* BiIn2Te3 (space group P-3m1, trigonal): r2SCAN+rVV10 density 7.23 g/cm³, energy above competing phases 55 meV/atom, cohesive energy 2.87 eV/atom, states at Fermi level 0.42 per eV per atom
* Cu2HgO4 (space group P-1, triclinic): r²SCAN density 7.07 g/cm³, energy above competing phases 79 meV/atom, cohesive energy 3.29 eV/atom
* SrWN3 (space group C2/c, monoclinic): r²SCAN density 5.42 g/cm³, energy above competing phases 243 meV/atom, cohesive energy 5.45 eV/atom
* InVO4 (indium orthovanadate) (space group P-1, triclinic), NSP calculation: r2SCAN+rVV10 density 5.81 g/cm³, cohesive energy 5.45 eV/atom; vs expt.: InVO4 (phase not stated): density = 4.61 g/cm³ (crystalline phase)
* MgPuO4 (space group Cmmm): r²SCAN density 7.50 g/cm³, energy above competing phases 11 meV/atom, cohesive energy 5.49 eV/atom
* Lu8Bi7TeO32 (space group C2, monoclinic): HSE density 9.66 g/cm³, energy above competing phases 67 meV/atom
* Na5V2N5 (space group C2/m): revTPSS density 3.13 g/cm³
* OsSi2 (osmium disilicide) (space group Cmce, orthorhombic): r²SCAN density 9.66 g/cm³, energy above competing phases -105 meV/atom, cohesive energy 6.30 eV/atom; vs expt.: density = 9.66 g/cm³ (orthorhombic, X-ray density, X-ray diffraction)
* MnAl5 (space group P-62m, hexagonal): r²SCAN density 3.53 g/cm³, energy above competing phases 62 meV/atom, cohesive energy 3.62 eV/atom, states at Fermi level 0.41 per eV per atom
* Sc3N2 (space group R-3m, rhombohedral): r²SCAN density 3.80 g/cm³, energy above competing phases 24 meV/atom, cohesive energy 6.07 eV/atom, states at Fermi level 0.51 per eV per atom
* NiRuS4 (space group P21/c): r²SCAN density 5.27 g/cm³, energy above competing phases 14 meV/atom, cohesive energy 4.35 eV/atom
* DyIr2Si2 (space group I4/mmm, tetragonal): r²SCAN density 12.28 g/cm³, energy above competing phases -100 meV/atom, states at Fermi level 0.36 per eV per atom
* Mn2TiO6 (space group P-31m, trigonal): r²SCAN density 4.96 g/cm³, energy above competing phases 30 meV/atom, cohesive energy 5.55 eV/atom
* stannite Cu2HgSnSe4 (space group I-42m): r²SCAN density 6.41 g/cm³, energy above competing phases -1 meV/atom, cohesive energy 3.04 eV/atom, states at Fermi level 0.01 per eV per atom; vs expt.: density = 6.514 g/cm³ (tetragonal, calculated from X-ray lattice parameters)
* Ti5In2 (space group C2/m): r²SCAN density 6.03 g/cm³, energy above competing phases 15 meV/atom, cohesive energy 4.23 eV/atom, states at Fermi level 0.62 per eV per atom
* Hf3NiGe3 (space group C2/m, monoclinic): GGA-PBEsol density 11.62 g/cm³, energy above competing phases 1 meV/atom, states at Fermi level 0.45 per eV per atom
* CdZn3Se4 (space group I-42m, tetragonal): r2SCAN+rVV10 density 5.45 g/cm³, energy above competing phases 7 meV/atom, cohesive energy 2.94 eV/atom
* Ti8C3N2 (space group R-3m): r²SCAN density 4.78 g/cm³, energy above competing phases 16 meV/atom, cohesive energy 6.55 eV/atom, states at Fermi level 0.48 per eV per atom
* Ti2CuSb3 (space group P-4m2, tetragonal): GGA-PBEsol density 7.59 g/cm³, energy above competing phases 70 meV/atom, states at Fermi level 0.83 per eV per atom
* HgGeSb2 (space group I-42d): r2SCAN+rVV10 density 6.92 g/cm³, energy above competing phases 97 meV/atom, cohesive energy 2.50 eV/atom, states at Fermi level 0.02 per eV per atom
* BaLaInO4 (barium lanthanum indate) (space group Pca2_1, orthorhombic): r²SCAN density 6.58 g/cm³, energy above competing phases 35 meV/atom, cohesive energy 5.60 eV/atom
* Sc4SeS4 (space group Cm, monoclinic): r2SCAN+rVV10 density 3.62 g/cm³, energy above competing phases 24 meV/atom, cohesive energy 5.71 eV/atom, states at Fermi level 0.39 per eV per atom
* HfZrRh2 (space group Fm-3m, cubic): r²SCAN density 11.32 g/cm³, energy above competing phases 94 meV/atom, cohesive energy 6.57 eV/atom, states at Fermi level 0.90 per eV per atom
* Ba3Al5 (space group P6_3/mmc, hexagonal), NSP calculation: r²SCAN density 3.77 g/cm³, cohesive energy 3.30 eV/atom, states at Fermi level 0.399 per eV per atom